Relaxed structures from a DFT study of B on Si's site next to Zr on Si's site in SiO2 (P3221)

They can include metastable forms and reference structures, such as a clean host or a free molecule. Learned potentials proposed many of the starting structures, and made any amorphous part.

A periodic cell (BO96Si46Zr, net moment 1 μB), relaxed in HSE06:
144
Lattice="-12.4556 4.3147 0 -2.4911 -12.9442 0 7.4733 4.3147 10.9336" pbc="T T T"
Si -8.73 -6.381 0.007
Si -3.69 -6.391 0.004
Si -6.161 -2.08 0.012
Si -8.616 2.181 0.119
B -13.804 -6.281 0.212
O -12.388 -6.395 0.472
O -12.145 2.479 0.646
O -4.682 -10.373 0.671
O -9.754 -1.764 0.694
O -4.732 -1.828 0.713
O -7.353 -6.098 0.794
O -2.313 -6.074 0.769
O -7.161 2.419 0.752
O -9.874 -6.861 1.029
O -4.831 -6.829 1.053
O -12.266 -2.469 1.106
O -7.257 -2.515 1.113
O -2.212 -2.533 1.104
O -4.654 1.721 1.105
O -9.675 1.668 1.227
O -2.137 -10.721 1.361
Si -11.33 -6.594 1.68
Si -6.21 -6.55 1.837
Si -8.69 -2.254 1.803
Si -3.63 -2.236 1.819
Si -11.129 2.015 1.832
Si -6.07 1.954 1.835
Si -3.654 -10.724 1.866
Si -1.223 -6.561 1.852
O -1.717 -7.927 2.539
O -9.205 -3.617 2.483
O 0.773 -3.644 2.513
O -6.578 0.596 2.54
O -1.595 0.8 2.507
O -11.693 -7.897 2.559
O -6.656 -7.906 2.581
O -4.112 -3.565 2.59
O -11.204 -5.319 2.686
O -5.996 -5.375 2.919
O -8.555 -1.103 2.924
O 1.428 -1.119 2.927
O -3.461 -1.026 2.869
O -5.93 3.104 2.946
O -3.732 -9.598 3.025
O -1.074 -5.437 2.997
Si -10.209 -4.351 3.513
Si -7.613 -0.005 3.624
Si -2.527 0.065 3.598
Si -7.579 -8.675 3.656
Si -2.663 -8.581 3.674
Si -5.091 -4.27 3.659
Si -0.116 -4.333 3.664
Si -10.113 4.313 3.658
O -8.64 -7.662 4.314
O -11.08 -3.251 4.314
O -6.07 -3.176 4.332
O -8.538 1.144 4.269
O -3.53 -7.438 4.396
O -1.04 -3.223 4.369
O -3.486 1.12 4.352
O 1.393 1.071 4.393
O -9.307 -5.154 4.585
O -1.723 -9.333 4.749
O 0.861 -5.021 4.749
O -1.568 -0.657 4.676
O -4.196 -4.942 4.819
O -6.763 -0.679 4.812
O -9.164 3.622 4.77
O -4.153 3.632 4.803
Si -8.761 -6.449 5.363
Si 1.301 -6.411 5.439
Si -1.133 -2.011 5.424
Si -8.662 2.247 5.442
Si -3.714 -6.309 5.522
Si -6.176 -2.023 5.455
Si -3.667 2.256 5.484
Si 1.277 2.266 5.469
O -7.305 -6.173 6.004
O -4.717 -1.68 6.042
O -9.709 -1.889 6.135
O 0.291 -1.792 6.136
O -7.237 2.457 6.162
O -2.26 2.532 6.211
O 2.708 2.557 6.155
O -2.307 -6.055 6.26
O -2.22 -2.391 6.545
O -4.817 -6.796 6.595
O 0.211 -6.821 6.557
O 2.746 -2.561 6.569
O -7.167 -2.515 6.644
O -4.749 1.76 6.579
O 0.24 1.825 6.619
O -7.277 6.095 6.555
Si -6.308 -6.642 7.189
Si -3.663 -2.114 7.183
Si -1.191 -6.556 7.309
Si -8.642 -2.287 7.277
Si 1.325 -2.274 7.272
Si -6.178 1.99 7.287
Si -1.181 2.091 7.32
Si 3.769 2.075 7.271
O -4.277 4.901 7.846
O -4.209 -3.446 7.894
O -1.655 -7.925 8.016
O -9.085 -3.669 7.97
O 0.83 -3.627 7.993
O -6.645 0.618 8.002
O -1.637 0.736 8.046
O 3.273 0.719 7.979
O -3.576 -0.977 8.316
O -6.318 -5.525 8.353
O -1.029 -5.418 8.434
O 3.899 -5.435 8.394
O 1.444 -1.115 8.385
O -6.084 3.125 8.433
O 3.945 3.22 8.395
O -1.059 3.255 8.425
Si 2.424 -8.647 9.097
Si -0.092 -4.312 9.128
Si -7.574 -0.076 9.125
Si -2.622 0.04 9.111
Si 2.375 -0.014 9.096
Si -5.136 4.267 9.058
Si -0.093 4.324 9.135
Zr -5.349 -4.141 9.261
O 1.52 -7.512 9.791
O -1.03 -3.21 9.826
O -3.573 1.115 9.835
O -6.039 5.391 9.778
O 4.005 -3.288 9.893
O 1.44 1.056 9.852
O -1.028 5.412 9.864
O -6.753 -2.892 10.082
O 0.835 -5.012 10.246
O -6.588 -0.814 10.219
O -1.719 -0.708 10.212
O 3.344 -0.739 10.161
O -4.16 3.639 10.178
O 0.854 3.599 10.222
O 5.846 3.593 10.211
O -4.185 -5.055 10.478
Si 1.369 -6.373 10.923
Si 6.327 2.222 10.908
Si -3.706 2.288 10.929

A periodic cell (BO96Si46Zr, charge -1), relaxed in HSE06:
144
Lattice="-12.4556 4.3147 0 -2.4911 -12.9442 0 7.4733 4.3147 10.9336" pbc="T T T"
Si -8.739 -6.371 0.018
Si -6.165 -2.065 0.003
B -13.779 -6.171 0.097
Si -8.616 2.198 0.102
O -12.361 -6.117 0.529
O -4.685 -10.356 0.663
O -9.748 -1.797 0.675
O -4.733 -1.837 0.703
O -12.144 2.437 0.656
O -7.143 2.393 0.718
O -7.343 -6.1 0.78
O -2.317 -6.099 0.76
O -4.826 -6.842 1.049
O -9.874 -6.798 1.065
O -12.254 -2.47 1.123
O -7.25 -2.52 1.107
O -2.216 -2.547 1.09
O -4.642 1.712 1.098
O -9.655 1.663 1.224
O -2.131 -10.868 1.251
Si -11.352 -6.504 1.688
Si -3.603 -10.762 1.803
Si -6.206 -6.554 1.825
Si -1.222 -6.567 1.847
Si -8.686 -2.26 1.794
Si -3.629 -2.244 1.81
Si -6.063 1.944 1.813
Si -11.109 2.004 1.831
O -11.733 -7.85 2.515
O 0.819 -3.657 2.532
O -9.181 -3.616 2.499
O -6.57 0.59 2.526
O -1.618 0.789 2.472
O -6.66 -7.905 2.577
O -1.696 -7.908 2.589
O -4.112 -3.567 2.591
O -11.168 -5.317 2.799
O -5.999 -5.373 2.905
O -8.558 -1.094 2.9
O 1.445 -1.127 2.923
O -3.466 -1.035 2.862
O -5.935 3.099 2.92
O -3.668 -9.642 2.983
O -1.068 -5.415 2.973
Si -7.591 -8.68 3.639
Si -10.157 -4.338 3.566
Si -7.608 -0.008 3.608
Si -2.53 0.068 3.577
Si -10.1 4.326 3.626
Si -2.652 -8.61 3.677
Si -5.085 -4.285 3.66
Si -0.102 -4.333 3.664
O -8.669 -7.674 4.284
O -8.529 1.139 4.259
O -3.49 1.116 4.345
O -3.561 -7.507 4.421
O -10.996 -3.227 4.382
O -6.052 -3.197 4.357
O -1.01 -3.205 4.361
O 1.4 1.047 4.409
O -9.225 -5.132 4.618
O -1.564 -0.646 4.655
O -9.123 3.629 4.722
O -1.711 -9.351 4.762
O -4.185 -4.992 4.793
O 0.851 -5.022 4.771
O -6.756 -0.694 4.782
O -4.172 3.622 4.789
Si -8.736 -6.472 5.353
Si -1.132 -1.994 5.417
Si -8.66 2.252 5.423
Si 1.334 -6.382 5.493
Si -3.714 -6.348 5.524
Si -6.169 -2.023 5.462
Si 1.279 2.244 5.477
Si -3.68 2.251 5.479
O -7.26 -6.269 5.959
O -4.715 -1.655 6.04
O -2.286 -6.091 6.225
O -9.703 -1.808 6.22
O 0.273 -1.751 6.16
O -7.247 2.434 6.173
O -2.271 2.538 6.206
O 2.706 2.532 6.176
O 2.717 -2.542 6.526
O -2.227 -2.388 6.517
O -7.262 6.089 6.543
O -4.793 -6.797 6.637
O 0.23 -6.82 6.588
O -7.173 -2.494 6.638
O -4.759 1.756 6.574
O 0.227 1.806 6.616
Si -6.308 -6.688 7.199
Si -3.675 -2.155 7.176
Si -1.188 -6.556 7.307
Si 1.322 -2.253 7.276
Si -8.611 -2.24 7.342
Si -6.188 1.961 7.303
Si -1.195 2.083 7.314
Si 3.792 2.069 7.275
O -4.204 -3.517 7.804
O -4.256 4.832 7.829
O -1.654 -7.92 8.025
O -9.069 -3.648 7.981
O 0.81 -3.598 8
O -6.624 0.598 8.031
O -1.673 0.73 8.028
O 3.314 0.716 8.003
O -3.566 -1.035 8.33
O -6.431 -5.593 8.353
O -1.049 -5.396 8.414
O 1.48 -1.106 8.396
O -6.099 3.115 8.434
O -1.049 3.244 8.421
O 3.973 3.226 8.382
O 3.95 -5.427 8.479
Si 2.448 -8.643 9.098
Si -0.11 -4.303 9.128
Si -2.636 0.013 9.105
Si 2.385 0.013 9.115
Si -5.132 4.242 9.051
Si -0.105 4.331 9.135
Zr -5.376 -4.188 9.217
Si -7.548 -0.028 9.229
O 1.526 -7.523 9.792
O 3.93 -3.148 9.757
O -3.584 1.091 9.827
O 1.421 1.105 9.805
O -6.027 5.378 9.766
O -1.051 5.416 9.847
O -1.05 -3.22 9.852
O -6.454 -2.861 9.989
O 0.819 -5.026 10.228
O -1.693 -0.7 10.196
O -4.164 3.612 10.179
O 0.839 3.625 10.241
O 5.851 3.58 10.215
O 3.307 -0.653 10.254
O -4.163 -5.037 10.488
O -6.713 -0.563 10.468
Si 1.379 -6.374 10.915
Si 3.769 -2.052 10.919
Si 6.337 2.207 10.901
Si -3.712 2.259 10.925

A periodic cell (BO96Si46Zr, net moment 1 μB), relaxed in DD-r2SCAN (41.7% exact exchange):
144
Lattice="-12.2604 4.2471 0 -2.4521 -12.7414 0 7.3562 4.2471 10.7833" pbc="T T T"
Si -6.003 -10.481 0.013
Si -6.048 -2.01 0.015
Si -1.123 -2.015 0
Si -10.986 -1.936 0.004
B -13.68 -6.115 0.163
Si -8.452 2.137 0.15
O -12.244 -6.439 0.301
O -4.566 -10.184 0.64
O -11.914 2.481 0.623
O -2.234 -5.987 0.706
O -4.605 -1.785 0.665
O -9.552 -1.695 0.666
O -7.234 -6.016 0.772
O -6.993 2.325 0.751
O -9.744 -6.788 0.955
O -4.725 -6.704 1.072
O -7.096 -2.467 1.136
O -12.025 -2.408 1.131
O -2.126 -2.486 1.154
O -4.513 1.701 1.169
O -9.494 1.625 1.254
O -2.081 -10.574 1.373
Si -11.203 -6.54 1.562
Si -6.116 -6.476 1.819
Si -1.199 -6.473 1.82
Si -8.539 -2.231 1.784
Si -3.567 -2.22 1.804
Si -10.952 1.963 1.818
Si -3.598 -10.568 1.856
Si -5.941 1.879 1.861
O -9.095 -3.602 2.384
O 0.715 -3.624 2.437
O -1.603 0.755 2.445
O -11.572 -7.81 2.456
O -6.569 -7.844 2.507
O -1.717 -7.828 2.482
O -11.101 -5.257 2.548
O -4.098 -3.552 2.503
O -6.454 0.518 2.523
O -5.947 -5.341 2.937
O 1.382 -1.151 2.949
O -8.43 -1.136 2.946
O -3.437 -1.056 2.891
O -3.69 -9.48 3.028
O -1.106 -5.378 2.984
O -5.859 3.005 2.986
Si -10.113 -4.305 3.4
Si -7.462 -8.551 3.629
Si -2.647 -8.433 3.638
Si -0.151 -4.27 3.614
Si -5.051 -4.204 3.61
Si -7.501 -0.022 3.611
Si -2.512 0.058 3.565
Si -9.977 4.245 3.612
O -10.951 -3.186 4.187
O -6.011 -3.092 4.25
O -8.404 1.16 4.192
O -8.476 -7.508 4.271
O -3.51 -7.28 4.318
O -1.045 -3.143 4.3
O -3.454 1.129 4.285
O 1.358 1.092 4.316
O -9.239 -5.082 4.497
O -1.713 -9.14 4.729
O 0.83 -4.926 4.698
O -1.547 -0.607 4.655
O -9.001 3.613 4.718
O -4.14 -4.806 4.778
O -6.68 -0.642 4.831
O -4.067 3.611 4.779
Si -8.607 -6.303 5.306
Si 1.294 -6.317 5.34
Si -6.07 -1.991 5.409
Si -1.088 -1.956 5.368
Si -8.481 2.247 5.369
Si -3.57 2.244 5.429
Si 1.284 2.262 5.403
Si -3.647 -6.167 5.453
O -7.171 -5.973 5.945
O -9.513 -1.883 5.999
O 0.349 -1.765 6.029
O -4.599 -1.688 5.951
O -7.046 2.432 6.044
O 2.728 2.541 6.031
O -2.221 -5.945 6.136
O -2.141 2.501 6.088
O 0.252 -6.741 6.481
O -4.715 -6.634 6.547
O 2.775 -2.491 6.516
O -2.126 -2.336 6.52
O -7.111 6.026 6.519
O -7.014 -2.501 6.612
O -4.598 1.75 6.556
O 0.314 1.805 6.588
Si -6.194 -6.456 7.133
Si -3.58 -2.095 7.114
Si -1.152 -6.476 7.2
Si -8.501 -2.26 7.185
Si 1.343 -2.257 7.182
Si -6.045 1.962 7.207
Si -1.125 2.039 7.229
Si 3.724 2.041 7.181
O -4.224 4.884 7.743
O 0.841 -3.62 7.848
O -4.115 -3.415 7.825
O 3.194 0.682 7.826
O -1.662 -7.836 7.865
O -8.984 -3.628 7.852
O -6.534 0.606 7.896
O -1.623 0.679 7.886
O -3.558 -0.971 8.247
O -6.176 -5.379 8.321
O -1.004 -5.375 8.346
O 3.836 -5.356 8.296
O 1.407 -1.135 8.321
O -5.989 3.094 8.342
O 3.845 3.146 8.335
O -1.056 3.155 8.368
Si -5.071 4.251 8.945
Si 2.343 -8.492 8.995
Si -0.093 -4.239 8.993
Si -7.469 -0.044 9.031
Si 2.31 0.008 8.974
Si -2.604 0.068 8.985
Si -0.112 4.261 9.018
Zr -5.22 -4.001 9.257
O 1.452 -7.337 9.641
O -1.02 -3.094 9.605
O -5.979 5.372 9.633
O 3.867 -3.153 9.673
O 1.382 1.105 9.669
O -3.519 1.182 9.662
O -1.037 5.363 9.706
O -6.889 -2.892 9.969
O -1.718 -0.636 10.112
O 3.262 -0.64 10.082
O 0.833 3.608 10.132
O 5.709 3.596 10.138
O -4.111 3.662 10.084
O 0.784 -4.878 10.17
O -6.548 -0.703 10.168
O -4.067 -4.946 10.425
Si -1.24 -2.012 10.762
Si 3.72 -2.004 10.775

A periodic cell (BO96Si46Zr, charge -1), relaxed in DD-r2SCAN (41.7% exact exchange):
144
Lattice="-12.2604 4.2471 0 -2.4521 -12.7414 0 7.3562 4.2471 10.7833" pbc="T T T"
Si -5.994 -10.492 0
Si -8.597 -6.243 0.019
Si -6.06 -2 0.013
B -13.576 -6.058 0.095
Si -8.466 2.195 0.113
O -12.14 -6.067 0.455
O -4.57 -10.186 0.631
O -9.549 -1.755 0.64
O -11.913 2.412 0.62
O -7.183 -6.001 0.729
O -2.23 -5.979 0.718
O -4.615 -1.787 0.662
O -6.987 2.354 0.689
O -9.686 -6.684 1.09
O -4.699 -6.727 1.085
O -7.091 -2.475 1.142
O -2.139 -2.506 1.12
O -4.523 1.692 1.145
O -12.015 -2.424 1.151
O -9.465 1.635 1.242
O -2.058 -10.681 1.283
Si -11.178 -6.426 1.654
Si -3.538 -10.607 1.792
Si -6.1 -6.473 1.805
Si -1.191 -6.476 1.827
Si -8.539 -2.243 1.78
Si -3.565 -2.224 1.793
Si -5.959 1.891 1.811
Si -10.925 1.956 1.81
O -9.065 -3.601 2.426
O -1.606 0.74 2.412
O -11.573 -7.762 2.459
O -6.587 -7.829 2.498
O -1.699 -7.812 2.52
O 0.782 -3.636 2.464
O -4.089 -3.547 2.517
O -6.493 0.538 2.475
O -11.05 -5.253 2.771
O -5.944 -5.331 2.916
O -8.452 -1.12 2.918
O -3.434 -1.054 2.873
O 1.397 -1.144 2.925
O -5.88 3.01 2.943
O -3.638 -9.525 2.985
O -1.076 -5.362 2.979
Si -10.045 -4.263 3.509
Si -2.515 0.075 3.539
Si -7.501 -8.542 3.598
Si -2.641 -8.465 3.633
Si -0.129 -4.254 3.621
Si -5.045 -4.214 3.616
Si -7.517 -0.01 3.579
Si -9.972 4.261 3.59
O -8.549 -7.504 4.206
O -8.422 1.156 4.186
O -3.538 -7.339 4.327
O -10.861 -3.118 4.272
O -5.995 -3.105 4.272
O -1.025 -3.101 4.262
O -3.463 1.15 4.254
O 1.343 1.071 4.328
O -9.135 -5.011 4.596
O -1.71 -9.154 4.742
O -1.568 -0.582 4.652
O -9.005 3.611 4.704
O -4.144 -4.86 4.767
O 0.81 -4.886 4.755
O -6.669 -0.638 4.773
O -4.125 3.616 4.765
Si -8.595 -6.336 5.293
Si 1.319 -6.251 5.418
Si -6.066 -1.969 5.402
Si -1.106 -1.935 5.355
Si -8.512 2.24 5.364
Si -3.606 2.249 5.41
Si 1.269 2.24 5.412
Si -3.652 -6.215 5.454
O -7.119 -6.136 5.869
O -4.6 -1.639 5.937
O 0.316 -1.727 6.047
O -2.214 -5.986 6.113
O -9.511 -1.775 6.1
O -7.085 2.405 6.063
O -2.183 2.515 6.086
O 2.712 2.503 6.054
O 0.265 -6.715 6.533
O 2.723 -2.499 6.493
O -2.147 -2.357 6.481
O -4.633 1.735 6.529
O -7.104 5.995 6.504
O -4.69 -6.685 6.579
O -7.023 -2.454 6.597
O 0.273 1.795 6.583
Si -6.201 -6.583 7.11
Si -3.606 -2.148 7.092
Si -1.162 -6.475 7.212
Si 1.311 -2.239 7.19
Si -6.072 1.918 7.212
Si -1.166 2.039 7.224
Si 3.739 2.023 7.183
Si -8.472 -2.212 7.251
O -4.156 -3.502 7.685
O -4.212 4.739 7.701
O -1.66 -7.84 7.877
O -8.96 -3.61 7.854
O 0.775 -3.584 7.867
O -6.53 0.559 7.903
O -1.677 0.681 7.875
O 3.226 0.671 7.859
O -6.34 -5.528 8.282
O -1.054 -5.359 8.348
O -3.542 -1.057 8.26
O 1.418 -1.122 8.33
O 3.877 3.147 8.313
O 3.853 -5.35 8.393
O -6.018 3.041 8.359
O -1.073 3.159 8.361
Si -5.074 4.19 8.936
Si 2.375 -8.497 8.987
Si -0.138 -4.235 9.014
Si -2.627 0.022 8.981
Si 2.312 0.019 8.997
Si -0.137 4.272 9.019
Zr -5.324 -4.098 9.129
Si -7.451 -0.018 9.11
O 1.463 -7.362 9.641
O 3.854 -3.057 9.603
O 1.37 1.136 9.647
O -5.965 5.336 9.608
O -1.071 -3.126 9.678
O -3.553 1.13 9.657
O -1.058 5.391 9.681
O -6.453 -2.783 9.836
O 0.776 -4.899 10.146
O -1.693 -0.636 10.098
O -4.116 3.614 10.083
O 0.795 3.619 10.148
O 5.731 3.568 10.12
O 3.228 -0.599 10.151
O -4.104 -4.902 10.413
O -6.62 -0.512 10.358
Si 3.725 -1.988 10.778
Si 6.245 2.199 10.76
Si -3.639 2.259 10.782

A periodic cell (BO96Si46Zr, net moment 1 μB), relaxed in r2SCAN:
144
Lattice="-12.2978 4.2601 0 -2.4596 -12.7802 0 7.3787 4.2601 10.8319" pbc="T T T"
Si -6.018 -10.505 0.002
Si -3.62 -6.247 0.02
Si -11.014 -1.964 0.006
Si -6.067 -2.003 0.017
Si -8.481 2.186 0.114
B -13.634 -6.18 0.206
O -12.198 -6.317 0.401
O -4.554 -10.207 0.607
O -4.598 -1.772 0.645
O -9.549 -1.728 0.635
O -11.932 2.476 0.607
O -7.179 -6.012 0.712
O -2.189 -5.963 0.701
O -6.991 2.37 0.686
O -9.694 -6.766 1.062
O -4.677 -6.732 1.139
O -7.084 -2.487 1.176
O -2.118 -2.512 1.166
O -12.027 -2.45 1.173
O -4.512 1.706 1.183
O -9.489 1.644 1.26
O -2.059 -10.64 1.395
Si -11.183 -6.54 1.652
Si -3.599 -10.625 1.844
Si -6.117 -6.498 1.826
Si -1.182 -6.493 1.846
Si -8.555 -2.253 1.797
Si -3.576 -2.239 1.809
Si -5.973 1.895 1.839
Si -10.969 1.963 1.82
O 0.75 -3.667 2.433
O -9.105 -3.639 2.404
O -1.624 0.721 2.415
O -11.567 -7.871 2.482
O -6.605 -7.887 2.483
O -1.734 -7.87 2.469
O -4.121 -3.594 2.492
O -6.509 0.518 2.488
O -11.122 -5.297 2.708
O -3.47 -1.084 2.931
O -3.714 -9.54 3.042
O -6.003 -5.367 2.976
O -1.103 -5.407 3.038
O 1.368 -1.165 2.974
O -8.49 -1.144 2.971
O -5.928 3.016 2.994
Si -10.122 -4.288 3.482
Si -7.529 -8.56 3.623
Si -2.672 -8.466 3.646
Si -0.144 -4.262 3.638
Si -5.082 -4.218 3.632
Si -7.546 -0.008 3.614
Si -2.54 0.067 3.573
Si -10.018 4.258 3.636
O -8.565 -7.485 4.221
O -10.991 -3.132 4.207
O -8.466 1.18 4.199
O -3.558 -7.296 4.304
O -6.044 -3.081 4.262
O -1.06 -3.098 4.269
O 1.329 1.114 4.304
O -3.499 1.167 4.262
O -9.227 -5.004 4.625
O -1.562 -0.551 4.703
O -1.727 -9.138 4.772
O 0.824 -4.875 4.779
O -4.164 -4.809 4.821
O -6.698 -0.605 4.85
O -9.064 3.644 4.794
O -4.133 3.661 4.813
Si -8.628 -6.319 5.332
Si 1.305 -6.291 5.391
Si -6.075 -1.965 5.431
Si -1.08 -1.929 5.38
Si -8.523 2.255 5.408
Si -3.599 2.274 5.437
Si 1.279 2.274 5.426
Si -3.652 -6.192 5.472
O -7.146 -6.061 5.928
O -9.509 -1.853 6.016
O 0.382 -1.741 6.027
O -4.582 -1.649 5.952
O 2.747 2.541 6.044
O -2.196 -5.968 6.126
O -7.059 2.454 6.056
O -2.147 2.54 6.083
O 0.288 -6.755 6.56
O -4.687 -6.697 6.608
O 2.799 -2.531 6.589
O -2.097 -2.348 6.557
O -4.602 1.742 6.593
O 0.31 1.794 6.627
O -7.11 6.009 6.564
O -7.002 -2.484 6.668
Si -6.202 -6.559 7.149
Si -3.581 -2.135 7.126
Si -1.158 -6.51 7.237
Si -8.517 -2.269 7.223
Si 1.336 -2.273 7.218
Si -6.068 1.954 7.233
Si -1.154 2.035 7.249
Si 3.739 2.024 7.212
O -4.134 -3.514 7.735
O 3.201 0.646 7.849
O -4.225 4.801 7.753
O -1.679 -7.898 7.872
O -9.002 -3.664 7.866
O 0.791 -3.649 7.859
O -6.57 0.566 7.891
O -1.684 0.651 7.874
O -6.269 -5.478 8.349
O -3.588 -1.062 8.333
O -1.063 -5.413 8.416
O 3.79 -5.376 8.359
O 1.383 -1.16 8.39
O -6.04 3.059 8.415
O -1.098 3.138 8.425
O 3.844 3.135 8.382
Si 2.346 -8.523 9.03
Si -0.136 -4.254 9.04
Si -7.52 -0.045 9.05
Si -2.638 0.041 9.023
Si 2.3 0.003 9.023
Si -5.098 4.234 8.992
Si -0.141 4.272 9.051
Zr -5.281 -4.05 9.19
O -6.012 5.392 9.645
O 1.435 -7.351 9.657
O -1.078 -3.101 9.655
O 3.897 -3.149 9.736
O 1.361 1.127 9.694
O -3.578 1.167 9.684
O -1.075 5.411 9.705
O -6.728 -2.811 9.964
O 0.782 -4.868 10.22
O -6.557 -0.708 10.208
O -1.71 -0.605 10.172
O 3.262 -0.62 10.16
O 0.809 3.646 10.2
O 5.731 3.626 10.195
O -4.133 3.672 10.162
O -4.106 -4.91 10.451
Si -1.223 -1.996 10.826
Si 6.258 2.236 10.823
